Crystal	Space group	Functional	Bulk modulus [GPa]
Li2Fe3N3	Cm	r²SCAN	126
Ti3N	P6322	r²SCAN	169
Li2CuFeRh4O9	Cm	r2SCAN+U	145
NaMg2AlS4	I-4	r2SCAN+rVV10	57
Co2Te3	R-3	GGA-PBEsol	83
PdZnP2	Pca21	r²SCAN	82
SrLaTi2O5F	Pmc21	r²SCAN	140
Hf2TiNbGe2	P-4m2	r²SCAN	152
KFe2Ge4O11(OH)	C2/m	r2SCAN+U	115
Ta2Mn3Cu	P63/mmc	r²SCAN	123
post-perovskite CaPtO3	-	r2SCAN+rVV10	176
Dy2Mn3Si5	P4/mnc	r²SCAN	108